Simulation summary

Within r2SCAN+SOC, the (101) face of W-Pd-Cu compound WPd5Cu4 (space group P4/mmm) (thickness t = 11.0 Å) (remark: doubtful: it includes the strain energy of another functional's geometry) is found to have a γ_surf of 1.94 J m-2.

Within r2SCAN, the (11-20) In2Al2P3As surface (space group P3m1) (thickness t = 8.1 Å) is found to have a γ_surf of 0.70 J m-2.

Within r2SCAN, the (110) Rb2TaF2Br4 surface (space group C2/m) (thickness t = 5.9 Å) is found to have a γ_surf of 0.07 J m-2.

The (100) face of Zn-In compound Zn2In3 (space group P4/mbm) (thickness t = 3.6 Å) was studied in MACE-MPA-0 (machine-learned potential), where its γ_surf equals 0.51 J m-2.

The (110) face of Cr-Ir-Ga compound CrIrGa2 (space group Fm-3m) (thickness t = 4.3 Å) was studied in PBEsol, where its γ_surf equals 1.55 J m-2.

Within BEEF-vdW, the (100) face of strontium iridium cobalt boride SrIrCoB2 (space group I-4m2) (thickness t = 3.7 Å) (remark: doubtful: it includes the strain energy of another functional's geometry) is found to have a γ_surf of 1.75 J m-2.

Within PET-OMat-S (machine-learned potential), the (010) face of Mg-La-Pt-Ag compound Mg4La2PtAg (space group Amm2) (thickness t = 11.0 Å) is found to have a γ_surf of 0.83 J m-2.

Within r2SCAN+rVV10, the (0001) ilmenite-type sodium manganese trichloride surface (thickness t = 12.3 Å) is found to have a γ_surf of 0.20 J m-2.

Within LDA, the (11-20) MAX-phase V2GaC surface (thickness t = 5.8 Å) (remark: doubtful: it includes the strain energy of another functional's geometry) is found to have a γ_surf of 3.08 J m-2.

the (010) Ga3PAs2 surface (space group Cmc21) (thickness t = 10.2 Å) was studied in r2SCAN, where its γ_surf equals 0.62 J m-2.

The (010) face of V-Cu compound V5Cu (space group Cmmm) (thickness t = 12.0 Å) was studied in HSE06 (remark: doubtful: it includes the strain energy of another functional's geometry), where its γ_surf equals 3.25 J m-2.

The (001) face of W-Pt compound WPt12 (space group Im-3) (thickness t = 11.1 Å) was studied in r2SCAN+D3(BJ) (remark: doubtful: it includes the strain energy of another functional's geometry), where its γ_surf equals 2.44 J m-2.

Within PBEsol, the (0001) surface of Mg2Sc3Pd4 (space group P-3m1) (8.7 Å film) is found to have a γ_surf of 1.06 J m-2.

The (0001) face of Sc-Rh-Ni compound Sc4RhNi2 (space group R-3m) (thickness t = 7.2 Å) was studied in LDA (remark: doubtful: it includes the strain energy of another functional's geometry), where its γ_surf equals 1.33 J m-2.

The (100) face of La-Ag-Sn compound La4Ag3Sn (space group I4/mmm) (thickness t = 5.4 Å) was studied in HSE06 (remark: doubtful: it includes the strain energy of another functional's geometry), where its γ_surf equals 0.78 J m-2.

Within PBEsol, the (001) orthorhombic GdVO3 surface (thickness t = 5.3 Å) (remark: not the ground state) is found to have a γ_surf of 1.42 J m-2.

Within HSE06, the (10-11) face of Au-Ag-In compound Au3Ag2In3 (space group P63/mcm) (thickness t = 11.0 Å) (remark: doubtful: it includes the strain energy of another functional's geometry) is found to have a γ_surf of 0.77 J m-2.

Within HISS, the (110) surface of CrPd4 (space group I4/m) (12.9 Å film) (remark: not the ground state; doubtful: it includes the strain energy of another functional's geometry) is found to have a γ_surf of 1.51 J m-2.

The (0001) face of Co-Pt-Al compound CoPt2Al4 (space group R-3m) (thickness t = 6.8 Å) was studied in LDA (VWN) (remark: doubtful: it includes the strain energy of another functional's geometry), where its γ_surf equals 1.60 J m-2.

The (110) surface of Zr4AgZn (space group P4/mmm) (9.2 Å film) was studied in LDA (remark: doubtful: it includes the strain energy of another functional's geometry), where its γ_surf equals 1.88 J m-2.

The (001) surface of Fe5Ni6Ge (space group Immm) (10.5 Å film) was studied in SevenNet-l3i5 (machine-learned potential), where its γ_surf equals 2.26 J m-2.

Within PBEsol+D3(BJ), the (001) face of zirconium germanide ZrGe3 (space group Cmcm) (thickness t = 7.6 Å) is found to have a γ_surf of 1.69 J m-2.

the (100) iridium tetrafluoride surface (space group Fdd2) (thickness t = 9.4 Å) was studied in HISS (remark: doubtful: it includes the strain energy of another functional's geometry), where its γ_surf equals 0.88 J m-2.

Within PBEsol, the (11-20) surface of TlCrVI6 (space group P312) (14.2 Å film) is found to have a γ_surf of 0.22 J m-2.